First-principles data

TiO₂ (anatase), coherently strained (001) film, biaxial ε∥ = -2%, I41/amd symmetry by DFT-LDA (remark: not checked against measurements) → strain energy relative to the stress-free cell 24.1 meV per formula unit, mean in-plane stress (positive if tensile) -5.7 GPa
rutile-structured TiO₂ with 2 aluminum substituted for titanium and 1 missing oxygen atom per 8 formula units, epitaxial (100) film at a biaxial strain of -1%, most stable of the arrangements tested, P1 structure by r2SCAN+rVV10 (remark: not checked against measurements) → strain energy relative to the stress-free cell 5.6 meV per formula unit, mean in-plane stress (positive if tensile) -3.0 GPa